Simulation summary

rhombohedral TaW$_{4}$(01$\bar{1}$8) surface (space group #166) / r2SCAN / work function 4.55 eV
hexagonal SmMgPd (space group #189) / RPBE (remark: −1.03 eV on another face) / adsorption energy of CO by RPBE -1.71 eV
monoclinic MgGa$_{16}$Sn$_{8}$O$_{40}$ (space group #6), ISPIN = 1 / r2SCAN / volume 11.8 Å³/atom
isoferroplatinum (FePt$_{3}$), (111) facet / RPBE (remark: on (111), next to Pt) / energy of H2's fragments side by side in RPBE -0.62 eV
tetragonal Cd$_{4}$OF$_{6}$ (space group #137) / r2SCAN / depth of the self-trapped hole's level 1.85 eV / hole self-trapping energy 0.80 eV
monoclinic Hf$_{3}$FeSi$_{3}$(001) surface (space group #12), slab: large / BEEF-vdW, on RPBE's structures / adsorption energy of CO by BEEF-vdW -1.48 eV
cubic perovskite BaMoO$_{3}$(100) surface (space group #221) / RPBE / adsorption energy of O by RPBE -0.95 eV
Sc16Cu32AgGa15 (space group Im-3m) / r2SCAN / net moment 0.00 μB/atom